DFT results

crystal, system, theory, remark, result
amorphous In-Ga-Zn oxide (In:Ga:Zn = 3:1:1), "O atom (neighbours In at 2.10 Å (which has 5 O), In at 2.12 Å (5 O), In at 2.16 Å (6 O)), defect-free, quenched sample 8, 1 eV broadening, energy scale calibrated to ZnO's measured peak", LAK with a full core hole on r2SCAN geometries, such values missed their lab check; a learned potential made the glass, position of the 5th of 5 absorption peaks at the O K edge 542.6 eV
amorphous phase of In-Ga-Zn-O with 1:4:1 cation stoichiometry, "O atom (neighbours Ga at 1.81 Å (which has 4 O), Zn at 1.92 Å (4 O), Zn at 1.97 Å (4 O); 2.63 Å from the defect) at an O vacancy (charge +2; the missing O was bonded to 2 Ga and 2 Zn; nearest metals Ga at 2.0 Å, Zn at 2.4 Å, Ga at 2.8 Å, Zn at 2.9 Å and Zn at 3.3 Å), 1 eV smearing, energy calibration from the experimental ZnO peak position", LAK with a full core hole on r2SCAN geometries, such values missed their lab check; a learned potential made the glass, position of the 5th of 6 absorption peaks at the O K edge 542.5 eV; position of the 6th of 6 absorption peaks at the O K edge 545.8 eV
amorphous phase of In-Ga-Zn-O with 3:1:2 cation stoichiometry, "O atom (neighbours Ga at 1.95 Å (which has 5 O), Zn at 1.97 Å (4 O), In at 2.17 Å (6 O), In at 2.43 Å (6 O)), melt-quench model no. 2, without defects, 1 eV smearing, energy calibration from the experimental ZnO peak position", LAK with a full core hole on r2SCAN geometries, such values missed their lab check; a learned potential made the glass, position of the 5th of 5 absorption peaks at the O K edge 544.5 eV
a-Ga-Zn-O (cation ratio Ga:Zn = 1:2), "O atom (neighbours Ga at 1.81 Å (which has 3 O), Ga at 1.85 Å (4 O), Zn at 1.92 Å (3 O); 2.54 Å from the defect) at an O vacancy (charge 0; the missing O was bonded to 3 Ga and 1 Zn; nearest metals Ga at 1.6 Å, Ga at 1.7 Å, Ga at 2.1 Å, Zn at 2.4 Å and Ga at 3.1 Å), 1 eV smearing, energy calibration from the experimental ZnO peak position", LAK with a full core hole on r2SCAN geometries, such values missed their lab check; a learned potential made the glass, position of the 5th of 5 absorption peaks at the O K edge 546.0 eV
a-In-Zn-O (cation ratio In:Zn = 1:2), "O atom (neighbours Zn at 1.99 Å (which has 4 O), Zn at 2.09 Å (4 O), In at 2.10 Å (5 O), In at 2.25 Å (6 O); 1.68 Å from the defect) at an O vacancy (charge +2; the missing O was bonded to 2 In and 2 Zn; nearest metals Zn at 1.9 Å, In at 1.9 Å, Zn at 2.0 Å, In at 2.5 Å and Zn at 3.0 Å), 1 eV smearing, energy calibration from the experimental ZnO peak position", r2SCAN with a full core hole, such values missed their lab check; a learned potential made the glass, position of the 5th of 5 absorption peaks at the O K edge 546.4 eV
amorphous phase of In-Ga-Zn-O with 10:1:1 cation stoichiometry, "O atom (neighbours Ga at 2.03 Å (which has 5 O), In at 2.11 Å (6 O), In at 2.16 Å (6 O)), defect-free, quenched sample 6, rearranged to a lower-energy structure, broadened by 1 eV, energy axis aligned to the experimental ZnO peak", r2SCAN with half a core hole, such values missed their lab check; a learned potential made the glass, position of the 5th of 5 absorption peaks at the O K edge 546.2 eV
amorphous phase of In-Ga-Zn-O with 2:1:3 cation stoichiometry, "O atom (neighbours Zn at 1.98 Å (which has 4 O), In at 2.15 Å (5 O), In at 2.20 Å (5 O), In at 2.27 Å (6 O)), melt-quench model no. 5, without defects, 1 eV smearing, energy calibration from the experimental ZnO peak position", r2SCAN with half a core hole, such values missed their lab check; a learned potential made the glass, position of the 5th of 5 absorption peaks at the O K edge 546.9 eV